First-principles data

compound & symmetry & method & Curie temperature T_C from exchange parameters fitted to HSE06 energies of magnetic configurations [K] \\
\hline
nickel trifluoride & R-3, rhombohedral & HSE06 fit to orders, Monte Carlo & 40 \\